DFT results

crystal; symmetry; functional; result
Sc-Pd-Zn compound Sc5Pd6Zn; Immm, No. 71; r2SCAN meta-GGA; "permittivity at 633 nm (ε1) -4.1; permittivity at 633 nm (ε2) 5.3"
MoRuP (molybdenum ruthenium phosphide); P-62m, No. 189; r2SCAN meta-GGA; "reflectance (450 nm) 53 %; reflectance (550 nm) 59 %; reflectance (633 nm) 59 %; reflectance (650 nm) 60 %"
LiYbAs (lithium ytterbium arsenide); Pnma, No. 62; r2SCAN meta-GGA; band centre from the Fermi level (filled shells, As 4p) -3.29 eV
Ca2Ir3Ge5 (calcium iridium germanide); Ibam, No. 72; r2SCAN meta-GGA; computed band gap 0.00 eV